| Compound | Case | Functional | Remark | Result |
|---|---|---|---|---|
| reaction Al(CH3)(Cp)* → Al(CH3)* + (Cp)* on Al-terminated NiAl(100) | - | harmonic transition-state theory on rev-vdW-DF2 | this method missed its lab check on barriers; an adsorbate's ring lies on the surface, and has nearly left its metal; no saddle, as the path falls straight to the products | log10 of the forward rate constant in s⁻¹ (200 °C) 12.1; log10 of the forward rate constant in s⁻¹ (300 °C) 12.3; log10 of the forward rate constant in s⁻¹ (400 °C) 12.4 |
| the reaction BOC(CH3)(CHC(CH3)(O))* → acac* + B* on Ir(100) | acac: acetylacetonate | harmonic transition-state theory on RPBE//rev-vdW-DF2 | the barrier may be too low, as DFT didn't follow the whole path | log10 of the forward rate constant in s⁻¹ (200 °C) 3.3; log10 of the forward rate constant in s⁻¹ (300 °C) 5.1; log10 of the forward rate constant in s⁻¹ (400 °C) 6.4; log10 of the backward rate constant in s⁻¹ (300 °C, per site at unit coverages) 6.5 |
| reaction MoH2(EtCp)2* → MoH2(cyclo[C(CH2CH2)CHCHCHCH])(EtCp)* + H* on Mo(110) precovered with 9.1 NH per nm² | slab area 1.75 × 10⁻¹⁴ cm² per cell | harmonic transition-state theory on RPBE//rev-vdW-DF2 | the layer rearranges into a higher form than its reference, and a lower one may exist; an adsorbate's ring lies on the surface, and has nearly left its metal; the layer has a lower arrangement that the search missed; the program warned about an electronic state; may be too fast, as any rise to the separated fragments isn't counted; the reactant is unbound in this method, so this means little | log10 of the forward rate constant in s⁻¹ (200 °C) -3.3; log10 of the forward rate constant in s⁻¹ (300 °C) -0.7; log10 of the forward rate constant in s⁻¹ (400 °C) 1.2 |
| SiCl2I2* → SiClI2* + Cl* on Co/Si-terminated CoSi2(110) | - | harmonic transition-state theory on r2SCAN+rVV10//rev-vdW-DF2 | the same calculation in rev-vdW-DF2 missed its lab check on barriers | log10 of the forward rate constant in s⁻¹ (200 °C) 5.2; log10 of the forward rate constant in s⁻¹ (300 °C) 6.7; log10 of the forward rate constant in s⁻¹ (400 °C) 7.7; log10 of the backward rate constant in s⁻¹ (300 °C, per site at unit coverages) -4.9; log10 of the reaction probability per collision from the gas (300 °C) -1.7 |